{"compound": "Cu2GaInSe2Te2", "space_group": "C2, no. 5", "system": "(11-1) surface plane, Cu termination above Te and, on the other side, Se termination above Ga", "method": "r²SCAN+rVV10", "surface energy averaged over both terminations [J/m2]": 0.49, "tensile surface stress averaged over both faces and all in-plane directions [N/m]": 0.4}
{"compound": "manganese tantalum selenide (Mn2TaSe6)", "space_group": "C2/m, no. 12", "system": "(40-1) surface plane, Se termination above MnSe and, on the other side, Se termination above Ta", "method": "r²SCAN+rVV10", "surface energy averaged over both terminations [J/m2]": 0.34, "tensile surface stress averaged over both faces and all in-plane directions [N/m]": 0.2}
{"compound": "hafnium aluminum germanide (Hf2AlGe3)", "space_group": "Amm2, no. 38", "system": "(102) surface plane, half a layer of Ge termination above Ge and Al and, on the other side, half a layer of Ge termination above Ge and Hf", "method": "DFT-r2SCAN", "surface energy averaged over both terminations [J/m2]": 1.46, "tensile surface stress averaged over both faces and all in-plane directions [N/m]": 1.7}
{"compound": "Hf (hafnium)", "space_group": "P6/mmm, no. 191", "system": "(0001) surface plane, Hf termination above 2 Hf and, on the other side, 2 Hf termination above Hf", "method": "DFT-r2SCAN", "surface energy averaged over both terminations [J/m2]": 2.21, "tensile surface stress averaged over both faces and all in-plane directions [N/m]": 1.5}
{"compound": "La2CuO4 (lanthanum cuprate)", "space_group": "Cmce, no. 64", "system": "(110) surface plane, Cu termination above La and, on the other side, La termination above O", "method": "DFT-r2SCAN", "surface energy averaged over both terminations [J/m2]": 1.10, "onset of empty surface states below the bulk CB edge [eV]": 0.48, "tensile surface stress averaged over both faces and all in-plane directions [N/m]": 0.1}
{"compound": "intermetallic Mg2Ga", "space_group": "P-62c, no. 190", "system": "(10-11) surface plane, half a layer of Mg termination above Mg and Ga", "method": "DFT-r2SCAN", "surface energy averaged over both terminations [J/m2]": 0.80, "tensile surface stress averaged over both faces and all in-plane directions [N/m]": 0.7}
{"compound": "NOZr6", "space_group": "R-3, no. 148", "system": "(0001) surface plane, O termination above 3 Zr and, on the other side, 3 Zr termination above N", "method": "DFT-r2SCAN", "surface energy averaged over both terminations [J/m2]": 1.86, "tensile surface stress averaged over both faces and all in-plane directions [N/m]": 1.0}
{"compound": "Ca3P14Si8", "space_group": "P2_1/c, no. 14", "system": "(010) surface plane, Ca termination above P and, on the other side, 3 P termination above 3 Si", "method": "DFT-r2SCAN", "surface energy averaged over both terminations [J/m2]": 1.04, "tensile surface stress averaged over both faces and all in-plane directions [N/m]": 0.8}
{"compound": "PrAu2In", "space_group": "Fm-3m", "system": "(100) surface, ending in 2 Au over PrIn and, on the other side, ending in PrIn over 2 Au", "method": "DFT-r2SCAN", "surface energy averaged over both terminations [J/m2]": 1.08, "tensile surface stress averaged over both faces and all in-plane directions [N/m]": 1.1}
{"compound": "calcium iridium arsenide (Ca4Ir8As7)", "space_group": "P2_1/m, no. 11", "system": "(10-1) surface plane, Ir termination above Ca and, on the other side, As termination above Ir, Ca, CaIr2As, As, Ir, Ir, As, CaIr2As, Ca, Ir, As and CaIr", "method": "DFT-r2SCAN", "surface energy averaged over both terminations [J/m2]": 1.10, "tensile surface stress averaged over both faces and all in-plane directions [N/m]": 0.8}
{"compound": "intermetallic Mn2Ni4GaAl", "space_group": "P4/mmm, no. 123", "system": "(001) surface plane, 2 Ni termination above MnAl and, on the other side, MnGa termination above 2 Ni", "method": "DFT-r2SCAN", "surface energy averaged over both terminations [J/m2]": 2.11, "tensile surface stress averaged over both faces and all in-plane directions [N/m]": 2.7}
{"compound": "intermetallic Mg3W2Al18", "space_group": "Fd-3m, no. 227", "system": "(111) surface plane, Mg termination above 3 Al and, on the other side, 3 Al termination above 3 Al and 6 Al", "method": "DFT-r2SCAN", "surface energy averaged over both terminations [J/m2]": 1.08, "tensile surface stress averaged over both faces and all in-plane directions [N/m]": 2.6}
{"compound": "CaPt2O4", "space_group": "P42/mmc", "system": "(100) surface, ending in Ca over PtO4 and, on the other side, ending in PtO4 over CaPt2", "method": "DFT-r2SCAN", "surface energy averaged over both terminations [J/m2]": 0.73, "tensile surface stress averaged over both faces and all in-plane directions [N/m]": -0.6}
{"compound": "palladium gold fluoride (PdAuF4)", "space_group": "C2/c, no. 15", "system": "(010) surface plane, 2 F termination above 2 Au and, on the other side, Pd termination above 2 F", "method": "DFT-r2SCAN", "surface energy averaged over both terminations [J/m2]": 0.45, "tensile surface stress averaged over both faces and all in-plane directions [N/m]": -0.1}
{"compound": "strontium indium tantalum oxide (Sr2InTaO6)", "space_group": "C2/m, no. 12", "system": "(11-1) surface plane, Sr2O2 termination above O and, on the other side, O termination above InTaO2", "method": "DFT-r2SCAN", "surface energy averaged over both terminations [J/m2]": 1.24, "occupied surface-state energy relative to the VBM [eV]": 0.60, "onset of empty surface states below the bulk CB edge [eV]": 0.83, "tensile surface stress averaged over both faces and all in-plane directions [N/m]": 1.5}
{"compound": "intermetallic PrCuAl3", "space_group": "I4mm, no. 107", "system": "(101) surface plane, Al termination above Cu and, on the other side, Pr termination above Al and Al", "method": "DFT-r2SCAN", "surface energy averaged over both terminations [J/m2]": 1.62, "tensile surface stress averaged over both faces and all in-plane directions [N/m]": 0.4}